Computed values

Q: What does HSE06 + transition-state theory with a kT/h prefactor give for the Ge_2Si≡Ge• defect near the interface of SiO2 on unstrained Si0.25Ge0.75(001) (0.5 Å into the Si0.25Ge0.75 from interface 2, total charge 0, reaction: Ge• + H2 → Ge-H + H) (remark: one path at one site in one model; the released atom ends up bonded, not free; this method missed its lab check)?
A: The log10 of the ZPE-corrected reverse rate constant in s⁻¹ at 125 °C is 1.0 and the log10 of the ZPE-corrected reverse rate constant in s⁻¹ at 400 °C is 6.1.

Task: estimate the PBE0-D3(BJ) result for the gas-phase reaction Si(OiPr)4 → SiH(OiPr)3 + Me2CO.
Answer: transition-state imaginary wavenumber (magnitude) 483 cm⁻¹, C-H distance of the breaking bond at the TS 1.590 Å, Si-O distance of the breaking bond at the TS 2.072 Å and r‡(Si···H), forming 1.571 Å

Q: What does DD-r2SCAN give for interstitial O in monoclinic HfO2 (P21/c) (net spin 0 μB at charge +2 and 1 μB at charge +1) (remark: a lower electronic state was found; such values missed their lab check)?
A: The vertical emission energy for radiative electron capture at charge state +2 is 1.28 eV.

Task: estimate the r2SCAN on PBEsol geometries result for randomly placed interstitial C atoms in RhAl (Pm-3m) (11.8 per 100 lattice sites) (remark: a cell changed shape, which a film might not allow; not fully relaxed).
Answer: approximate Rh share of the projected DOS at the Fermi level 88 %, approximate Al share of the projected DOS at the Fermi level 5 % and approximate C share of the projected DOS at the Fermi level 7 %

Q: What does B3LYP-D4/C-PCM give for the second transition state in the aqueous cleavage of the Si-O bond of Si(OSiH3)2(OH)-OSiH3 (a cluster model of SiO2) by OH⁻ with N(CH3)4⁺ (3 further explicit waters, etchant at 1 mol/L, its parts already together, associative path; at this point: Si-O breaks)?
A: The Si–O distance to the leaving group is 2.329 Å and the magnitude of the unstable-mode frequency is 162 cm⁻¹.

Task: estimate the r2SCAN+rVV10 result for one triplet O2 molecule in glassy Si$_{2}$N$_{2}$O (at the diffusion bottleneck of one model cell, within a ring of 5 silicon, 4 nitrogen and 1 oxygen atoms, centred 1.9 Å from the nearest atom of the undistorted glass, with a closest contact of 2.20 Å between O and O) (remark: a learned potential made the glass; the search can miss sites where the gas takes an electron or reacts; for the intact gas, which may also react with the glass; the gas is partly an ion, which semilocal DFT favours).
Answer: hop length d over the migration barrier 6.1 Å, maximum net displacement of a glass atom in the jump over the barrier 0.2 Å, hopping barrier for that one jump from its shallower minimum, using coarser settings 2.66 eV and energy barrier for that single jump from its lower-energy side at coarser settings 3.63 eV

Task: estimate the transition-state theory on HSE06-D3(BJ)//r2SCAN+rVV10 result for tetrakis(dimethylamido)molybdenum adsorbed on model SiOCH: methylated a-SiO2, 2.8 Si-CH3 nm⁻², 1.4 OH nm⁻² (1.45 nm² surface unit cell, gas-phase pressure of 10 Pa) (remark: not checked against measurements; one patch of a glass that a learned potential made; the slab may have a lower form).
Answer: log10 θeq of the intact molecule at 250 °C, neglecting reactions -5.3

Task: estimate the rev-vdW-DF2 result for the reaction Rh(C2H4)2(Cp)* → Rh(C2H4)(Cp)* + C2H4* on Si-terminated MnP-type RhSi(011) (axes b < a < c) (remark: this method missed its lab check).
Answer: activation energy from the adsorbed reactant 0.57 eV and apparent activation barrier, referenced to the gas-phase reactant -0.39 eV

Task: estimate the LAK on r2SCAN geometries result for an In atom (with a share of the trapped electrons; neighbours O at 2.09, 2.25, 2.35, 2.40, 2.42 and 2.46 Å; nearest metal In at 2.90 Å; 6.41 Å from the defect) at interstitial H (charge -1; as a hydroxyl; nearest metals Ga at 2.3 Å, In at 2.6 Å, Ga at 2.7 Å, In at 3.0 Å and Ga at 3.5 Å) in amorphous In-Ga mixed oxide with a molar In-to-Ga ratio of 2:1 (remark: such values missed their lab check, which had only other elements; a learned potential made the glass; it may ionize in a larger cell; metals trap two of the electrons, and in HSE06 such forms are almost never as stable as charge +1; includes a lasting rearrangement of the glass).
Answer: C_Q(¹¹⁵In) -282 MHz and electric-field-gradient (EFG) asymmetry η 0.57

Task: estimate the HSE06 on r2SCAN geometries result for a Zn atom (bonded to 5 O at 1.95 to 2.31 Å) in amorphous In-Ga-Zn-O (In:Ga:Zn = 1:3:6) (quenched, defect-free, sample ID 2) (remark: such values missed their lab check; a learned potential made the glass; the sign means little, as η is near 1).
Answer: nuclear quadrupole coupling constant C_Q of ⁶⁷Zn -11.7 MHz

Q: What does CCSD(T)//ωB97X-D3(BJ) give for cleavage of the MoCl3–O bond in gas-phase MoOCl3 (remark: not checked against measurements; some of this molecule's thresholds have a large triples correction)?
A: The 0 K bond dissociation energy is 6.14 eV.

Q: What does LDA give for the perovskite compound KTaO3 ((001) film coherently strained by -2% in plane, P4mm, pseudocubic frame with a ≤ b, monodomain at 0 K and fixed strain) (remark: the same calculation in r2SCAN+rVV10 missed its lab check; the cell is polar, so this may be a frozen ferroelectric's response; the soft mode is very sensitive to the pseudopotentials)?
A: The average static permittivity ⟨εs⟩ is 44.5, the out-of-plane static dielectric constant is 36.1, the zero-frequency relative permittivity along a is 48.7, the static dielectric constant along b is 48.7 and the c-axis static κ is 36.1.

Q: What does HSE06 (relaxed in HSE06) give for oxygen vacancy in amorphous In–Ga–Zn–O (In:Ga:Zn = 4:1:1) (number of atoms: 174, sample index: 6, Fermi level: CBM, reference: ½O2) (remark: a learned potential made the glass; not checked against measurements)?
A: The E_form (q = +2, most stable site) is 1.74 eV and the E_form (q = 0, most stable site) is 2.13 eV.

Q: What does ωB97M-V//ωB97X-D3(BJ) give for gaseous Rh(OMe)2⁻ (rearranged, anion of: dimethoxorhodium)?
A: The spin multiplicity of the lowest electronic state is 3.

Q: What does r2SCAN ΔSCF on r2SCAN+rVV10 geometries give for a C atom (in C4H10AlO; bonded to 3 H and C; C-C 1.52 Å) of reacted AlMe2(OiPr) (split into C4H10AlO (on Ir and O) and CH3 (on O)) on Ir(111)-(2×2) with 0.25 ML of O in fcc sites (θ = 0.98 nm⁻²) (remark: not checked against measurements; other products may be lower)?
A: The core-level C 1s binding-energy shift (relative to C bonded to 3 H and C in gaseous AlMe2(OiPr), after adding the adsorbate-free surface's work function) is -0.42 eV, the initial-state part of the C 1s shift (relative to C bonded to 3 H and C in gaseous AlMe2(OiPr), after adding the adsorbate-free surface's work function) is 1.29 eV and the final-state (screening) part of the C 1s shift (relative to C bonded to 3 H and C in gaseous AlMe2(OiPr), after adding the adsorbate-free surface's work function) is -1.71 eV.

Q: What does HSE06//r2SCAN+rVV10 give for the reaction O(surface) + F2(g) → 2 F(surface) + 1/2 O2(g) on fluorinated bixbyite In2O3(111) with a bridging F density of 3.4 nm⁻², after 2-for-1 replacement of 3.4 O nm⁻² by F (simulation cell with a 1.78 nm² cross-section parallel to the surface) (remark: not checked against measurements; a rebuilt layer, which a real surface needn't reach)?
A: The mean reaction energy between zero coverage and this coverage is -4.35 eV.

Task: estimate the r2SCAN+rVV10 on r2SCAN geometries result for one La interstitial in organosilicate glass (SiCOH) with one CH3 per Si (charge q = +2, EF − E_VBM = Eg/2, mean of the per-cell minimum-energy sites) (remark: not checked against measurements; the glass is a bond-switching model).
Answer: solution energy referenced to bulk La 0.74 eV and solution energy with a gas-phase La atom as reference -3.48 eV

Task: estimate the r2SCAN+rVV10 result for polar orthorhombic (Pca21) Hf0.5Zr0.5O2 with Eu on 6.25% of the cation sites and compensating vacancies on 1.56% of the O sites (at zero stress, single quasirandom Hf15Zr15Eu2O63 supercell without domain walls, tensor axes: 1 long axis, 3 along P (P = 0 in fluorite)) (remark: not checked against measurements).
Answer: piezoelectric coefficient d33 -2.8 pm/V, piezoelectric coefficient d31 -1.8 pm/V, piezoelectric coefficient d32 -2.9 pm/V, piezoelectric coefficient d15 -2.5 pm/V, piezoelectric coefficient d24 7.5 pm/V and clamped-film piezoelectric coefficient d33,f along c -4.29 pm/V

Q: What does r2SCAN+rVV10 give for a gain peak (mostly the symmetric Si-H stretch of SiH3 bonded to Ge) in the infrared difference spectrum (after less before, reacting groups only, field normal to the surface, 20 cm-1 line width) of the step Si2H6(g) → SiH3* + SiH3* (at the two atoms of one dimer (bare Ge and bare Ge)) on Ge(001)-(2×1) surface terminated with hydrogen except at the reaction site (cell covering 2.6 square nanometres) (remark: the product may have lower forms)?
A: The harmonic vibrational frequency is 2199 cm⁻¹.

Q: What does rev-vdW-DF2 give for the elementary step CH3CH2CH2* → CH3CHCH2* + H* on the Ni-terminated (100) surface of δ-Ni2Si (axes b < a < c)?
A: The length of the breaking C-H bond in the transition state is 1.44 Å, the imaginary frequency of the transition state (magnitude, rigid slab) is 634 cm⁻¹, the q_Bader(ads) at the TS is -0.10 e and the zero-point energy contribution to the forward activation barrier is -0.13 eV.

Q: What does PBE0-D3(BJ)//ωB97X-D3(BJ) give for the gas-phase ion-pair formation e⁻ + PF2Br → PF2⁺ + Br⁻ + e⁻ (remark: not checked against measurements)?
A: The thermochemical onset at 0 K is 8.73 eV.

Q: What does LAK with a full core hole on r2SCAN geometries give for an O atom (neighbours Ga at 1.81 Å (which has 4 O), Zn at 2.05 Å (4 O), In at 2.14 Å (6 O)) in amorphous In-Ga-Zn-O (In:Ga:Zn = 4:2:3) (non-defective cell, melt-quench realization 4, spectrum broadened by 1 eV, photon energies calibrated using the experimental ZnO peak) (remark: not checked against measurements; a learned potential made the glass)?
A: The O K-edge absorption cross section at the 1st of 4 peaks is 1.07 Mb, the absolute height of the 2nd of 4 peaks in the oxygen K-edge absorption spectrum is 0.76 Mb, the O K-edge XAS peak height (absolute cross section, 3rd of 4 peaks) is 0.50 Mb and the absolute height of the 4th of 4 oxygen K-edge XAS peaks is 0.45 Mb.

Task: estimate the LDA result for tetragonal (P42/nmc) ZrO2 with Ce on 6.25% of the cation sites (stress-free, one quasi-random Zr30Ce2O64 cell).
Answer: pseudocubic short-axis length 5.051 Å, intermediate pseudocubic lattice parameter 5.056 Å and longest pseudocubic axis 5.123 Å

Task: estimate the LAK on r2SCAN geometries result for an O atom (neighbours Ga at 1.90 Å (which has 6 O), Ga at 1.93 Å (5 O), Ga at 2.10 Å (6 O), Zn at 2.13 Å (4 O); 2.58 Å from the defect) at interstitial H (charge 0; as H on metal; nearest metals Zn at 1.8 Å, Zn at 2.3 Å, Ga at 2.5 Å, Ga at 2.9 Å and Ga at 3.1 Å) in amorphous Ga-Zn mixed oxide with a molar Ga-to-Zn ratio of 5:1 (remark: a learned potential made the glass; this form is never the stable one in HSE06).
Answer: ¹⁷O Fermi contact term -20.1 MHz, smallest-magnitude ¹⁷O A-tensor principal component -9.0 MHz, ¹⁷O HFC tensor principal value of intermediate magnitude -9.3 MHz and principal value of A(¹⁷O) with the largest magnitude -42.1 MHz

Q: What does rev-vdW-DF2//r2SCAN+rVV10 give for the reaction MoO2(acac)2 → C10H13MoO6* + H* (by C-H scission; MoO2(acac)2 = bis(acetylacetonato)dioxomolybdenum) at a full inhibitor layer of bis(dimethylamino)dimethylsilane (bound by SiMe2(NMe2)2 → SiC6H17N2* + ½ H2; 2.0 per nm²) on Mo(110) (clean surface) (cell footprint 1.54 nm²) (remark: not checked against measurements; the inhibitors move aside, over an unknown barrier)?
A: The apparent barrier (transition state vs. separated reactants) is -0.02 eV and the inhibitor-induced shift in transition-state energy (inhibited minus uninhibited surface, each at its best site) is 5.81 eV.

Q: What does RPBE give for Cu(111)-supported Mg3 cluster (most stable configuration found, no reaction with the surface) (remark: the same calculation in r2SCAN+rVV10 missed its lab check)?
A: The average adatom–adatom binding energy per atom of the cluster, isolated-adatom reference (positive = attractive) is 0.00 eV, the E_(N−1) + E1 − EN (adsorbed clusters and isolated adatom) is 0.09 eV, the excess energy per atom relative to the bulk metal is -0.01 eV and the average energy per atom needed to remove all atoms of the cluster from the surface to vacuum as free atoms is 1.34 eV.

Q: What does HSE give for substitutional Bi on the Sn site in freestanding 1T-SnSe2 monolayer (remark: such sites, shapes and spins missed their lab check)?
A: The total magnetic moment (spin only) in charge state 0 is 1 μ_B, the nearest-neighbour Bi–Se distance in charge state 0 is 2.83 Å, the net Bader charge of Bi in the 0 charge state is 1.19 e, the total magnetic moment (spin only) in charge state -1 is 0.0 μ_B, the nearest-neighbour Bi–Se distance in charge state -1 is 2.90 Å and the net Bader charge of Bi in the -1 charge state is 1.19 e.

Task: estimate the HSE result for Ge_3≡Ge• + F near the Al2O3/Ge(001) interface (0.5 Å above the lower Ge(001)/Al2O3 interface, in the Ge, interface 2) (remark: one site in one model; the site was built around H, so may be tight; a lower structure may be missing; the defect moves or rebonds away from this site; not checked against measurements).
Answer: F binding energy for a Fermi level at the top of the Ge valence band, measured from interstitial F lying 7.1 Å into the Ge (positive means bound) 1.96 eV, binding energy with respect to the fluorine interstitial 7.1 Å deep in the germanium (positive when bound) for a Fermi level in the middle of the germanium band gap 1.48 eV and F binding energy referenced to an interstitial site 7.1 Å inside the Ge (Fermi energy at the CBM of Ge, positive if favorable) 0.81 eV

Task: estimate the r²SCAN result for an O atom (bonded to 2 In and 1 Ga; 3.77 Å from the defect) at an O vacancy (charge 0; the missing O was bonded to 3 In; nearest metals In at 1.9 Å, In at 1.9 Å, In at 2.0 Å, Ga at 3.5 Å and In at 3.8 Å) in amorphous In-Ga-Zn oxide (In:Ga:Zn = 3:1:1) (remark: such values missed their lab check; a learned potential made the glass).
Answer: NQCC C_Q for ¹⁷O 5.33 MHz and electric-field-gradient (EFG) asymmetry η 0.60

Task: estimate the r2SCAN ΔSCF result for an O atom (of a hydroxyl; neighbours Ga at 1.85 Å (which has 4 O), Zn at 2.00 Å (3 O); H at 0.983 Å; 0.98 Å from the defect) at interstitial H (charge -1; as a hydroxyl; nearest metals Ga at 2.5 Å, Zn at 2.5 Å, Ga at 2.6 Å, In at 3.0 Å and Zn at 3.4 Å) in amorphous In-Ga-Zn oxide (In:Ga:Zn = 1:3:2) (remark: a learned potential made the glass; metals trap two of the electrons, and in HSE06 such forms are almost never as stable as charge +1; without the cell's charged background, about 0.2 eV higher per unit of positive charge).
Answer: core-electron binding energy shift ΔCEBE of O 1s from the O mean in the defect-free film 0.83 eV

Task: estimate the HSE06 on r2SCAN geometries result for a Ga atom (bonded to 4 O; 3.07 Å from the defect) at interstitial H (charge -1; as H on metal; nearest metals Ga at 1.5 Å, Ga at 3.0 Å, Ga at 3.1 Å, Ga at 3.1 Å and Ga at 3.2 Å) in amorphous Ga2O3 (remark: such values missed their lab check; a learned potential made the glass; usually not the lowest form at this charge).
Answer: quadrupole interaction constant C_Q of the ⁷¹Ga nucleus 12.5 MHz

Q: What does RPBE on r2SCAN geometries give for substitutional W on the Mo site in amorphous MoN (averaged over the different sites) (remark: not checked against measurements; a learned potential made the glass; sites were chosen for an easy hop of the host's atom)?
A: The E_bind to an adjacent Mo vacancy (> 0 for attraction) is 0.07 eV, the migration barrier into a neighboring Mo vacancy is 1.39 eV and the Q − Q_self for the vacancy hop, with Mo as the self-diffusing atom (barrier difference less binding) is 0.06 eV.